DFT results

According to DFT-PBEsol, C substituting for N (site 3 of 3) in Ga2NAs (Pm) (1 in 6) has an electronic density of states near the Fermi level (within about 0.4 eV) of 0.104 states/eV per atom.
At the SevenNet-l3i5 (machine-learned potential) level, Ca4Ag4BiSb3 (Pm) shows a Γ-point frequency of the computational cell's topmost phonon branch of 162.3 cm-1 and a mixing energy relative to CaAgSb and CaAgBi in the Pnma structure of 0.604 meV atom⁻¹.